DFT results

## α-cristobalite SiO₂(101) slab with 4.9 single Si–OH groups per square nanometer of surface, reaction O-GeCl3* + NH3 → O-GeCl2(NH2)* + HCl (co-reactant's ligand exchange; following O-H* + GeCl4 → O-GeCl3* + HCl; the grafted Ge is bonded to one O of the surface), 1.63 nm² supercell
transition-state theory on rev-vdW-DF2//r2SCAN+rVV10 results
remark: r2SCAN+rVV10 missed its lab check on barriers; the products lie above the transition state
base-10 logarithm of the forward reaction rate (s⁻¹ per vacant site) for the gaseous reactant at 1 Torr and 100 °C: 4.1
base-10 logarithm of the forward reaction rate (s⁻¹ per vacant site) for the gaseous reactant at 1 Torr and 200 °C: 3.4
base-10 logarithm of the forward reaction rate (s⁻¹ per vacant site) for the gaseous reactant at 1 Torr and 300 °C: 3.0
base-10 logarithm of the forward reaction rate (s⁻¹ per vacant site) for the gaseous reactant at 1 Torr and 400 °C: 2.7
base-10 logarithm of the forward reaction rate constant (s⁻¹) from the adsorbed complex at 100 °C: 5.8
base-10 logarithm of the forward reaction rate constant (s⁻¹) from the adsorbed complex at 200 °C: 7.2